Calculated properties

stannite-type Cu2ZnGeTe4 (ε_biax = +0.5% in the (110) plane) was studied in vdW-DF-cx, where its energy relative to the unstrained cell equals 0.429 meV/atom and its mean in-plane stress, positive in tension equals 0.468 GPa.

Within GGA-PBEsol, Ca4ZnO5 in I4 (+0.5% biaxial strain in the (001) plane) is found to have an energy relative to the unstrained cell of 0.415 meV/atom and a mean in-plane stress, positive in tension of 1.272 GPa.

Eu2PBr in R-3m (+1% uniaxial strain along [11-20]) was studied in SevenNet-0 (machine-learned potential), where its energy relative to the unstrained cell equals 0.427 meV/atom and its uniaxial stress, positive in tension equals 0.465 GPa.

Within r²SCAN, Pb6CdSTe6 in R3m (ε_biax = -1% in the (0001) plane) is found to have an energy relative to the unstrained cell of 1.434 meV/atom and a mean in-plane stress, positive in tension of -0.684 GPa.

Within PET-OMAD-S (machine-learned potential), Ge2SiN4 in I-42d (uniaxial [001] strain of -2%) is found to have an energy relative to the unstrained cell of 2.506 meV/atom and a uniaxial stress, positive in tension of -3.590 GPa.

Within GGA-PBEsol, HgPb3Se2Te2 in Cmmm (-2.4% biaxial strain in the (010) plane) (remark: doubtful) is found to have an energy relative to the unstrained cell of 16.01 meV/atom.

Within GGA-PBEsol, Cd4HgZnTe6 in P3m1 (+3% [0001] uniaxial strain, lateral dimensions fixed) is found to have an energy relative to the unstrained cell of 6.435 meV/atom and a uniaxial stress, positive in tension of 2.171 GPa.

Within r²SCAN, AuSi2 in Pbca (shear strain of +4.5% between the [100] and [001] directions) is found to have an energy relative to the unstrained cell of 6.201 meV/atom and a shear stress of 2.506 GPa.

Hf3Ti2Se9Te in P3m1 (uniaxial [11-20] strain of -1.5%) was studied in rev-vdW-DF2, where its energy relative to the unstrained cell equals 1.782 meV/atom and its uniaxial stress, positive in tension equals -1.526 GPa.

CSi5 in C222 (+4.5% biaxial strain in the (010) plane, other dimensions held) was studied in GFN1-xTB (tight binding), where its energy relative to the unstrained cell equals 51.28 meV/atom and its mean in-plane stress, positive in tension equals 9.150 GPa.

Within r²SCAN, ordered Ba0.8Ca0.2Te in R-3m ((0001)-plane biaxial strain: +3%, cell clamped out of plane) is found to have an energy relative to the unstrained cell of 15.26 meV/atom and a mean in-plane stress, positive in tension of 1.922 GPa.

Ta2Nb2VC5 in R3m (ε_biax = -0.75% in the (0001) plane) was studied in r²SCAN (remark: doubtful), where its energy relative to the unstrained cell equals 2.323 meV/atom.